{"compound": "zero-bias junction of FE Hf₀.₅Zr₀.₅O₂(001) (Pca2_1) with O-terminated IrO₂(100) on both sides", "system": "8 cation planes thick, ordered alloy, rutile IrO2 strained to fit the film, abrupt single-domain model, polarization counted from cubic fluorite, with 1 O added for each outermost cation at its top interface, polarized toward the top interface", "method": "LDA on r2SCAN+rVV10 geometries", "remark": "not checked against measurements; the reference film became distorted at an interface; includes any change in the interface's reconstruction", "energy change from the stoichiometric interface (relative to O2 at 0 K, uncorrected) [eV per O added]": -0.65}